Computed values

C vacancy near the SiO₂ interface on both polar faces of 4H-SiC (model 3), 5.8 Å into 4H-SiC from interface 2 (C face, (0001̄), 4H-SiC/SiO₂), site bonded to 4 Si by HSE06 (remark: one site in one model; this method missed its lab check) => trap energy ET − EV for the +2/+1 transition, with EV of 4H-SiC 1.47 eV, +2/+1 transition level below the CBM of 4H-SiC 1.66 eV, defect level (+2/+1) above EV of a-SiO₂ 4.19 eV, E_CBM(a-SiO₂) − ε(+2/+1) 3.28 eV, trap energy ET − EV for the +1/0 transition, with EV of 4H-SiC 1.57 eV, +1/0 transition level below the CBM of 4H-SiC 1.56 eV